DFT results

Within r²SCAN, the Σ5 (310)[001] symmetric tilt GB in CsCl-type RuAl with Mo on Ru sites (solute coverage 1.18 atoms/nm²) is found to have a nearest-neighbor Mo-Ru distance (shortest) of 2.49 angstrom, a nearest-neighbor Mo-Al distance (shortest) of 2.53 angstrom, a Bader partial charge on the Mo solute of 0.16 e and an increase in normal expansion over the pure, solute-free grain boundary of 0.03 angstrom.